[r²SCAN] Hf15PtGe16 (Cm): bulk elastic modulus = 127 GPa
[r²SCAN] V3Al2O8 (P43212, No. 96): bulk elastic modulus = 182 GPa
[r2SCAN+U] CuNaO2 (C2/m, No. 12): bulk elastic modulus = 73 GPa
[r2SCAN+rVV10] BaGe (Cmcm): bulk elastic modulus = 34 GPa